Calculated properties

1. Heusler SnMnCo2: DFT-r2SCAN one-dimensional rms displacement of Co atoms at 0 K 0.039 angstrom, one-dimensional rms displacement of Mn atoms at 0 K 0.040 angstrom, one-dimensional rms displacement of Sn atoms at 0 K 0.032 angstrom
2. CuPtRhS4 (Imma): DFT-r2SCAN one-dimensional rms displacement of Cu atoms at 0 K 0.048 angstrom, one-dimensional rms displacement of Pt atoms at 0 K 0.027 angstrom, one-dimensional rms displacement of Rh atoms at 0 K 0.031 angstrom, one-dimensional rms displacement of S atoms at 0 K 0.044 angstrom
3. Mn2Fe21B6 (Fm-3m): DFT-r2SCAN one-dimensional rms displacement of Mn atoms at 0 K 0.045 angstrom, one-dimensional rms displacement of Fe atoms at 0 K 0.040 angstrom, one-dimensional rms displacement of B atoms at 0 K 0.058 angstrom
4. Sc5AgSe8 (F-43m): r2SCAN+rVV10 one-dimensional rms displacement of Ag atoms at 0 K 0.047 angstrom, one-dimensional rms displacement of Sc atoms at 0 K 0.050 angstrom, one-dimensional rms displacement of Se atoms at 0 K 0.044 angstrom
5. Na3ScCl6 (P21/c): DFT-r2SCAN one-dimensional rms displacement of Na atoms at 0 K 0.082 angstrom, one-dimensional rms displacement of Sc atoms at 0 K 0.050 angstrom, one-dimensional rms displacement of Cl atoms at 0 K 0.066 angstrom
6. brownmillerite FeMnCa2O5: r2SCAN+U one-dimensional rms displacement of Ca atoms at 0 K 0.049 angstrom, one-dimensional rms displacement of Mn atoms at 0 K 0.038 angstrom, one-dimensional rms displacement of Fe atoms at 0 K 0.040 angstrom, one-dimensional rms displacement of O atoms at 0 K 0.059 angstrom
7. Cs2S3 (Cmc2_1): r2SCAN+rVV10 one-dimensional rms displacement of Cs atoms at 0 K 0.051 angstrom, one-dimensional rms displacement of S atoms at 0 K 0.066 angstrom
8. tetragonal Tm2Ge2O7: DFT-r2SCAN one-dimensional rms displacement of Tm atoms at 0 K 0.029 angstrom, one-dimensional rms displacement of Ge atoms at 0 K 0.034 angstrom, one-dimensional rms displacement of O atoms at 0 K 0.057 angstrom
9. Sn3SbF9 (Pbcm): DFT-r2SCAN one-dimensional rms displacement of Sn atoms at 0 K 0.046 angstrom, one-dimensional rms displacement of Sb atoms at 0 K 0.042 angstrom, one-dimensional rms displacement of F atoms at 0 K 0.079 angstrom
10. MoTe2O7 (P2_1/c): DFT-r2SCAN one-dimensional rms displacement of Mo atoms at 0 K 0.038 angstrom, one-dimensional rms displacement of Te atoms at 0 K 0.035 angstrom, one-dimensional rms displacement of O atoms at 0 K 0.063 angstrom
11. Ru3Hf2Sb2 (R3m): DFT-r2SCAN one-dimensional rms displacement of Hf atoms at 0 K 0.028 angstrom, one-dimensional rms displacement of Ru atoms at 0 K 0.032 angstrom, one-dimensional rms displacement of Sb atoms at 0 K 0.031 angstrom
12. SnTiS3 (Pnma): r2SCAN+rVV10 one-dimensional rms displacement of Ti atoms at 0 K 0.052 angstrom, one-dimensional rms displacement of Sn atoms at 0 K 0.050 angstrom, one-dimensional rms displacement of S atoms at 0 K 0.052 angstrom